{"compound": "H2 on Ru(0001) precovered with 1.3 ethylbenzene molecules per nm²", "system": "1.59 nm² cell, PhEt: ethylbenzene", "method": "rev-vdW-DF2", "adsorbate net charge from Bader charge analysis [e]": -0.08, "adsorption-induced work function shift Δφ [eV]": -0.08, "highest harmonic wavenumber of the adsorbate [1/cm]": 2123}
{"compound": "SiH2(NMe2)2 adsorbed on bare α-Al2O3(0001)", "system": "undissociated, 0.73 molecules/nm²", "method": "r2SCAN+rVV10", "remark": "partly dissociated, with a bond stretched by over 18%; a bond of the surface opens", "Q_Bader(adsorbate), net [e]": 0.01, "vacuum level shift ΔE_vac due to adsorption [eV]": -0.41}
{"compound": "SiF(CH3)2 adsorbed on Ir(111)", "method": "rev-vdW-DF2", "adsorbate net charge from Bader charge analysis [e]": 0.44, "ΔΦ_ads at an area of 1.03 nm² per adsorbate [eV]": -0.25, "highest harmonic wavenumber of the adsorbate [1/cm]": 3003}
{"compound": "adsorbed Mo(cyclo-C(CH2CH2)CHCHCHCH) on the (110) facet of molybdenum", "method": "rev-vdW-DF2", "adsorbate net charge from Bader charge analysis [e]": -1.62, "ΔΦ_ads at an area of 1.12 nm² per adsorbate [eV]": -1.10, "highest harmonic wavenumber of the adsorbate [1/cm]": 3060}
{"compound": "N2H4 on Rh(111) in the presence of preadsorbed acac (1.9 ligands/nm²)", "system": "1.57 nm² cell, acac: acetylacetonate", "method": "rev-vdW-DF2", "adsorbate net charge from Bader charge analysis [e]": 0.40, "adsorption-induced work function shift Δφ [eV]": -0.42, "highest harmonic wavenumber of the adsorbate [1/cm]": 3367}
{"compound": "CH4 adsorbed on α-cristobalite SiO2(101) with 4.9 single silanols per nm²", "system": "coverage 0.61 per nm², intact", "method": "r2SCAN+rVV10", "Q_Bader(adsorbate), net [e]": 0.01, "vacuum level shift ΔE_vac due to adsorption [eV]": -0.09}